r2SCAN+rVV10 predicts that Ac₂O₂Se (I4/mmm, no. 139) has a formation energy of -3.4 eV/atom. r2SCAN predicts that Ba2AgTaO5 (I4/mmm) has a formation energy of -2.5 eV/atom. r2SCAN predicts that ScPt2Sn (Fm-3m) has a formation energy of -0.9 eV/atom. HSE06 predicts that Cu₃O₄ (P1̄, no. 2) has a formation energy of -0.5 eV/atom. r2SCAN gives SnCF₈ (Pc, no. 7) a formation energy of -2.3 eV/atom. r2SCAN+U gives MoNiO₃ (Pm, no. 6) a formation energy of -1.6 eV/atom. r2SCAN+U+rVV10 gives MoOBr₂ (P4₂/mcm, no. 132) a formation energy of -1.2 eV/atom. HSE06 gives orthorhombic MgSiN2 (Pna21) a formation energy of -1.3 eV/atom. r2SCAN predicts that VMoC (C2/m) has a formation energy of -0.3 eV/atom. r2SCAN predicts that Ru₂MnTi₃O (Fd3̄m, no. 227) has a formation energy of -1.1 eV/atom. r2SCAN+rVV10 gives BaMgSb2 (Pnma) a formation energy of -0.9 eV/atom. r2SCAN predicts that delafossite AlAgO₂ (R3̄m, no. 166) (spin-unpolarized) has a formation energy of -2.2 eV/atom. r2SCAN gives SnAlMn₄Ge (Cm, no. 8) a formation energy of -0.1 eV/atom. r2SCAN predicts that Mn₂Ti₄Sc (R3̄m, no. 166) has a formation energy of 0.0 eV/atom. r2SCAN+U gives CrPtYO₅ (I4/mmm, no. 139) a formation energy of -2.1 eV/atom. r2SCAN+rVV10 gives chalcopyrite CuInSe2 (I-42d) a formation energy of -0.5 eV/atom. Experiment gives it a formation enthalpy of -200 kJ/mol. r2SCAN+rVV10 predicts that Sb₂F₅ (P2₁, no. 4) has a formation energy of -2.3 eV/atom. r2SCAN gives Al₃MnCa₂ (P6₃/mmc, no. 194) a formation energy of -0.3 eV/atom. r2SCAN gives Cr₇N (P4/mmm, no. 123) a formation energy of 0.1 eV/atom. r2SCAN gives HfCu₂O₃ (C2/c, no. 15) a formation energy of -2.0 eV/atom. r2SCAN gives TiSi₂N₄ (Fd3̄m, no. 227) a formation energy of -1.1 eV/atom. r2SCAN gives NbScN₂ (P6₃/mmc, no. 194) a formation energy of -1.9 eV/atom. r2SCAN+rVV10 predicts that Bi₃Tl₄Li₈Sb (P3̄m1, no. 164) has a formation energy of -0.4 eV/atom. r2SCAN+rVV10 gives BiCu4O3 (C2/m) (no spin) a formation energy of -0.6 eV/atom. r2SCAN+rVV10 predicts that pyrite FeS₂ (Pa3̄, no. 205) (spin-unpolarized) has a formation energy of -0.6 eV/atom. As measured, FeS2 (pyrite, Pa-3) has a formation enthalpy of -178.2 kJ/mol (298 K). r2SCAN+rVV10 predicts that BiRuTaO7 (P1) (no spin) has a formation energy of -1.8 eV/atom. r2SCAN+rVV10 gives Ti2CN4 (P1) a formation energy of -1.1 eV/atom. r2SCAN gives Ti2V3N5 (C2/m) a formation energy of -1.5 eV/atom. r2SCAN gives Al₂Ge₂O₇ (P1̄, no. 2) a formation energy of -2.5 eV/atom. r2SCAN gives GaCaSb₂ (P2₁/c, no. 14) a formation energy of -0.5 eV/atom. r2SCAN+rVV10 predicts that rock-salt LaP (Fm-3m) has a formation energy of -1.8 eV/atom. Experiment gives it a formation enthalpy of -72.2 kcal/mol (NaCl type). r2SCAN+U predicts that IrVO3 (Pm) has a formation energy of -1.7 eV/atom.